First-principles data

PBEsol run on ZrNb2CN2 (P-3m1) finished: wavenumber of the lowest-lying optical phonon at the Brillouin zone centre (negative if imaginary) = 141.2 cm⁻¹
SevenNet-0 (machine-learned potential) run on V2MoCr (P4/mmm) finished: wavenumber of the lowest-lying optical phonon at the Brillouin zone centre (negative if imaginary) = 79.15 cm⁻¹
SevenNet-0 (machine-learned potential) run on Co2GaGe (Fm-3m) finished: wavenumber of the lowest-lying optical phonon at the Brillouin zone centre (negative if imaginary) = 111.7 cm⁻¹
PBEsol run on Y2Pd6B (R-3m) finished: wavenumber of the lowest-lying optical phonon at the Brillouin zone centre (negative if imaginary) = 87.79 cm⁻¹
PBEsol run on ordered Ta0.125Nb0.875 (I4/mmm, tetragonal) finished: wavenumber of the lowest-lying optical phonon at the Brillouin zone centre (negative if imaginary) = 100.8 cm⁻¹
MACE-MPA-0 (machine-learned potential) run on NbFe4B2 (Cmmm) (remark: doubtful: it relaxed to a cell whose proportions differ from the given one's by over 8%) finished: wavenumber of the lowest-lying optical phonon at the Brillouin zone centre (negative if imaginary) = 147.6 cm⁻¹
PET-OMat-S (machine-learned potential) run on zirconium tantalum silicide (ZrTaSi) (I4/mmm, tetragonal) finished: wavenumber of the lowest-lying optical phonon at the Brillouin zone centre (negative if imaginary) = 129.4 cm⁻¹
PBEsol run on Ni-In compound Ni3In4 (C2/m, monoclinic) finished: wavenumber of the lowest-lying optical phonon at the Brillouin zone centre (negative if imaginary) = 72.22 cm⁻¹
r2SCAN run on manganese platinum germanide (MnPtGe) (P-6m2, hexagonal) finished: wavenumber of the lowest-lying optical phonon at the Brillouin zone centre (negative if imaginary) = 86.53 cm⁻¹
r2SCAN run on ordered InTe0.5S0.5 (Pmn2_1, orthorhombic) (remark: doubtful: it relaxed to a cell whose proportions differ from the given one's by over 8%) finished: wavenumber of the lowest-lying optical phonon at the Brillouin zone centre (negative if imaginary) = 33.80 cm⁻¹
SevenNet-0 (machine-learned potential) run on Ca-Y-Pd-Al compound CaYPd4Al2 (P-6m2, hexagonal) finished: wavenumber of the lowest-lying optical phonon at the Brillouin zone centre (negative if imaginary) = 59.34 cm⁻¹
PBEsol run on Co-Pt-Pd-Ni compound CoPtPdNi (I-4m2, tetragonal) finished: wavenumber of the lowest-lying optical phonon at the Brillouin zone centre (negative if imaginary) = 124.6 cm⁻¹
PET-OMat-S (machine-learned potential) run on Fe-Co-Ni compound Fe2CoNi2 (R-3m, rhombohedral) finished: wavenumber of the lowest-lying optical phonon at the Brillouin zone centre (negative if imaginary) = 76.75 cm⁻¹
PBEsol run on BaMg2AuAg (I4mm) finished: wavenumber of the lowest-lying optical phonon at the Brillouin zone centre (negative if imaginary) = 71.34 cm⁻¹
MACE-MPA-0 (machine-learned potential) run on Mo2RhNi (I4/mmm) finished: wavenumber of the lowest-lying optical phonon at the Brillouin zone centre (negative if imaginary) = 110.0 cm⁻¹
PBEsol run on ordered Hf0.5Zr1.5S3 (C2/m, monoclinic) finished: wavenumber of the lowest-lying optical phonon at the Brillouin zone centre (negative if imaginary) = 99.05 cm⁻¹